Computed values

According to DFT (r2SCAN), A15 PdV3 (+2.4% [110]/[001] shear strain) has a density of states within about 0.2 eV of the Fermi energy of 1.498 states/eV per atom, a strain energy of 1.662 meV atom⁻¹ and a σ_shear of 1.664 GPa.

According to DFT (r2SCAN), the Ta-Pb compound Ta3Pb (space group I-42m) (biaxial ε∥ = -4.5%, (110) plane) has a (110) out-of-plane strain of 6.406 %.